optB88-vdW//rev-vdW-DF2 gives the reaction Ir(C2H4)2Cp(g) + 9 HCOOH(g) → Ir(s) + 18 CO(g) + 31/2 H2(g) (remark: this method missed its lab check, putting depositions too far uphill) an electronic energy change of the reaction, ΔE of 19.47 eV, a Gibbs reaction energy at 200 °C, all gases at 1 bar each of 0.10 eV, a Gibbs reaction energy at 300 °C, all gases at 1 bar each of -3.12 eV and a Gibbs reaction energy at 400 °C, all gases at 1 bar each of -6.36 eV. RPBE//rev-vdW-DF2 predicts that Sc7Cl10 [C2/m] (remark: not checked against measurements; has imaginary modes; open d shells are described poorly without a U) has a harmonic-phonon reaction enthalpy for formation from solid Sc and Cl2 gas (298 K, 1 bar) of -1.625 eV atom⁻¹. transition-state theory on optB88-vdW//r²SCAN+rVV10 gives the reaction Si-H* + MoOCl4 → Si-Cl* + MoHOCl3 on H-passivated 4H-SiC(0001) with one H atom per top-layer Si (surface cell area 0.98 nm², p = 10 Pa) (remark: r2SCAN+rVV10 missed its lab check on sticking probabilities; an electron probably moves on adsorption; on the hexagonally stacked one of this polytype's two terraces; with estimated vibrations) an activation energy for reaction out of the adsorbed state from the Arrhenius equation at 250 °C of 1.80 eV and a lg(k/s⁻¹) for the reaction starting from the adsorbed state, 250 °C of -5.3. rev-vdW-DF2 predicts that the reaction WOCl* → WO* + Cl* on W(110) has a tungsten-chlorine distance in the activated complex (bond being broken) of 3.41 Å, a magnitude of the TS imaginary frequency with the slab atoms held fixed of 3 1/cm, a net atomic Bader charges summed over the adsorbate in the transition state of -1.09 e and a ZPE difference between transition state and initial state of -0.01 eV. harmonic transition-state theory on optB88-vdW//rev-vdW-DF2 predicts that H transfer from adsorbed CpH to the Al/Co-terminated CoAl(110) surface to form adsorbed Cp (remark: the same calculation in rev-vdW-DF2 missed its lab check on barriers) has a log₁₀ of the forward rate constant kf (s⁻¹) at 200 °C of 6.4, a log₁₀ of the forward rate constant kf (s⁻¹) at 300 °C of 7.7, a log₁₀ of the forward rate constant kf (s⁻¹) at 400 °C of 8.6, a log10 of the reverse rate coefficient in s⁻¹ per surface site at 300 °C, for unit coverages of the reacting species of 5.3 and a log10 of the reaction probability per incident gas molecule at 300 °C of 0.0. harmonic transition-state theory on RPBE//rev-vdW-DF2 predicts that the reaction Mo((CH3)3CN)* → Mo* + (CH3)3CN* on Mo(110) precovered with 10.7 O per nm² (supercell area of 1.12 nm²) (remark: the layer rearranges into a higher form than its reference, and a lower one may exist; the layer has a lower arrangement that the search missed; no saddle, and the path may rise further) has a log₁₀ of the forward rate constant kf (s⁻¹) at 200 °C of 6.5, a log₁₀ of the forward rate constant kf (s⁻¹) at 300 °C of 7.4 and a log₁₀ of the forward rate constant kf (s⁻¹) at 400 °C of 8.1. r²SCAN+rVV10//rev-vdW-DF2 gives CH2CHOH adsorbed on the Ni(111) surface (remark: the same calculation in rev-vdW-DF2 missed its lab check on binding energies) an adsorption Gibbs free energy ΔG_ads(T, p) at T = 200 °C and p = 10 Pa, harmonic approximation of 0.01 eV, an adsorption Gibbs free energy ΔG_ads(T, p) at T = 300 °C and p = 10 Pa, harmonic approximation of 0.27 eV and an adsorption Gibbs free energy ΔG_ads(T, p) at T = 400 °C and p = 10 Pa, harmonic approximation of 0.53 eV. r²SCAN on HSE06 geometries predicts that Mg replacing Si next to N replacing O in α-quartz SiO2 (charge 0, spin 1/2, about C1 symmetry, nucleus: N with 1 O at 1.34 Å, 1 Si at 1.79 Å and 1 Mg at 2.10 Å, part of the defect and with the most spin) has a CQ(¹⁴N) of -6.37 MHz and a Voronoi spin population of the atom of 0.709 electrons. DD-PBE0 gives interstitial O in amorphous In-Ga-Zn oxide (In:Ga:Zn = 5:1:6) (at a site where it rests at charge 0 as a peroxide ion, with O bonded to Zn at 2.04 Å, In at 2.22 Å, and O bonded to In at 2.36 Å, In at 2.44 Å, In at 2.47 Å) (remark: a learned potential made the glass; not checked against measurements, and a related check on crystals missed; a single hole may be bound too weakly; one site in one model; includes a lasting rearrangement of the glass) a (0/-1) CTL below the CBM of 0.60 eV, a (-1/-2) CTL below the CBM of 1.58 eV, a (0/-1) CTL above the VBM of 2.37 eV and a (-1/-2) CTL above the VBM of 1.39 eV. r2SCAN predicts that Al substituting for Ni at the Σ3 (112)[1-10] symmetric tilt grain boundary in CsCl-type NiAl (with 2.49 solute atoms per square nanometre) has a shortest aluminum-nickel distance of 2.37 Å, a minimum Al-Al distance of 2.56 Å and a dilation normal to the GB plane relative to the clean GB of 0.09 Å. r2SCAN predicts that an O atom (bonded to 1 In, 1 Ga and 1 Zn; 3.96 Å from the defect) at an O vacancy (charge +2; the missing O was bonded to 1 In and 3 Zn; nearest metals In at 2.0 Å, Zn at 2.0 Å, Zn at 2.3 Å, Zn at 3.1 Å and Zn at 3.2 Å) in reduced-density amorphous InGaZnO4 (ρ = 4.75 g cm⁻³) (remark: such values missed their lab check; a learned potential made the glass) has a nuclear quadrupole coupling constant C_Q of ¹⁷O of 3.95 MHz and a quadrupolar asymmetry of 0.31. harmonic transition-state theory on rev-vdW-DF2 gives the reaction Al(CH2CHCH2)(CH3)2* → Al(CH2CHCH2)(CH3)* + CH3* on Al/Ir-terminated IrAl(110) (remark: this method missed its lab check on barriers; close to its periodic image, so may depend on the cell's size) a log₁₀ of the forward rate constant kf (s⁻¹) at 200 °C of 10.0, a log₁₀ of the forward rate constant kf (s⁻¹) at 300 °C of 10.6, a log₁₀ of the forward rate constant kf (s⁻¹) at 400 °C of 11.0, a log10 of the reverse rate coefficient in s⁻¹ per surface site at 300 °C, for unit coverages of the reacting species of 7.7 and a log10 of the reaction probability per incident gas molecule at 300 °C of 0.0. PBE0-D3(BJ) on r²SCAN+rVV10 geometries gives the reaction P=O + HF → P(F)-OH of one molecule with one P=O bond in P-doped silica glass (PSG, atomic P/Si = 1/8, Si32P4O74 supercell) (selected typical bond: 1.45 Å, bonds from target P to O: 1.45, 1.55, 1.55 and 1.59 Å, coordination of the double-bond O: 1 P) (remark: the glass is a bond-switching model) a computed E_LUMO − E_HOMO at Γ for the starting cell without the molecule of 7.79 eV, a computed reactant-state energy gap of the cell at the Gamma point (molecule alongside) of 7.81 eV, a computed gamma-point energy gap of the simulation cell at the TS geometry of 7.84 eV and a computed product-state energy gap of the cell at the Gamma point of 7.73 eV. rev-vdW-DF2//r²SCAN+rVV10 gives MoO2Cl2 adsorbed on a full inhibitor layer of butyltrihydroxysilane (bound by Si(nBu)(OH)3 + OH* → SiC4H11O3* + H2O; 3.6 per nm²) on a-Al2O3 with an OH site density of 7.2 sites/nm² (surface cell area 1.11 nm²) (remark: not checked against measurements; includes a rearrangement of the surface; one patch of a glass that a learned potential made; the slab has a lower form) a non-dissociative adsorption energy (negative if bound) of -0.43 eV. r²SCAN-D4//ωB97X-D3(BJ) predicts that the reaction RuFCl2(g) + e⁻ → RuCl2(g) + F⁻(g) (remark: not checked against measurements) has a thermochemical threshold at 0 K of 0.41 eV. transition-state theory on RPBE//r²SCAN+rVV10 predicts that the reaction NH3(g) + CH3* → NH2* + CH4(g) (exchange with a surface group; the molecule's H atom bonds to the surface group's C atom, and the rest of the molecule stays on the surface) at a surface Sc atom next to Ga on otherwise H-covered GaN(0001) (H on three top atoms in four, a neighbouring Ga bears H, 1.05 nm² cell) (remark: not checked against measurements) has a lg(k/s⁻¹), adsorbed state → TS, at 700 °C of 10.8, a lg(k/s⁻¹), adsorbed state → TS, at 900 °C of 11.1 and a lg(k/s⁻¹), adsorbed state → TS, at 1100 °C of 11.3. transition-state theory on optB88-vdW//r²SCAN+rVV10 gives the reaction HfCl4 → HfCl3* + Cl* at a full inhibitor layer of acetic acid (bound by AcOH → C2H3O2* + ½ H2; 7.2 per nm²), less one molecule per cell, on clean (111) facet of Pt (surface cell area 1.67 nm², p = 10 Pa) (remark: not checked against measurements; an inhibitor lifts off the surface, over an unknown barrier; includes a rearrangement of the surface; the inhibitors move aside, over an unknown barrier; with estimated vibrations) an activation energy for reaction out of the adsorbed state from the Arrhenius equation at 250 °C of 0.08 eV, a lg(k/s⁻¹) for the reaction starting from the adsorbed state, 250 °C of 12.4, a common logarithm of the rate coefficient for the reverse process (per second) at 250 °C of 7.4 and a log10 of the forward rate per site in s⁻¹ at 250 °C, ignoring the reverse reaction of 4.1. ωB97X-D3(BJ) predicts that the transition state of the gas-phase oxygen transfer Ru(dmbd)(CO)2 + N2O → RuO(dmbd)(CO)2 + N2 (singlet path; dmbd: 2,3-dimethylbutadiene) (remark: spin-contaminated) has a magnitude of ν_imag of 671 1/cm, a Hirshfeld charge of the first reactant fragment of 0.30 e and a magnitude of the net spin population on the first reactant's atoms of 0.58. LDA gives Ti-substituted Pca2₁ Hf0.5Zr0.5O2, 6.25% of cation sites (film orientation (111), +3% biaxial strain, single quasi-random Hf15Zr15Ti2O64 supercell, lowest unconstrained path located for switching 32 formula units) (remark: not checked against measurements) a polarization reversal barrier of 8.5 meV per formula unit. PBEsol on rescaled r²SCAN geometries gives interstitial Cl in Mo3Al [Pm-3n] (energetically preferred site, Cl with 3 Mo and 2 Al neighbors, referenced to Cl2 gas) (remark: not checked against measurements) a solution energy E_sol excluding zero-point energy of 6.00 eV and an energy of solution corrected for zero-point vibrations using r2SCAN frequencies of 6.05 eV. r²SCAN+rVV10//rev-vdW-DF2 gives the cleavage of adsorbed CHNH into adsorbed CNH and one H adatom on the Si-terminated (021) face of TiSi2 in the C49 structure (lattice constants ordered a < c < b) (remark: the same calculation in rev-vdW-DF2 missed its lab check) a barrier height from the adsorbed reactant to the transition state of 0.71 eV. PBEsol on r²SCAN geometries gives P substituting for N at the I1 intrinsic stacking fault on (0001) in InN [P63mc] (charge state 0) (remark: not checked against measurements) a ΔE_seg (site adjacent to the fault plane, nearest position, negative = segregation favored) of -0.066 eV. DD-PBE0 on HSE06 geometries gives C replacing O next to F replacing O in m-HfO2 (charge +2, spin 1/2, on the O site with 3 Hf at a mean 2.08 Å and the O site with 3 Hf at a mean 2.08 Å, about C1 symmetry, nucleus: Hf with 5 O at 2.09 to 2.16 Å, 1 C at 2.20 Å and 1 F at 2.25 Å, 2.2 Å from the atom with the most spin) (remark: the isotropic part lacks core polarization) an isotropic hyperfine coupling constant of ¹⁷⁷Hf of 2.58 MHz and a dipolar ¹⁷⁷Hf hyperfine coupling constant T (A∥ = a_iso + 2T) of 4.23 MHz. HSE06 gives Ru replacing In in cubic In2O3 (charge +2, spin 3/2, on the In site with 6 O at a mean 2.18 Å, about S6 symmetry, nucleus: In with 6 O at 2.10 to 2.33 Å, 3.36 Å from the atom with the most spin, mean of 6 alike) (remark: the sign means little, as η is near 1) a NQCC of ¹¹⁵In of 176 MHz and a η_EFG of 0.95.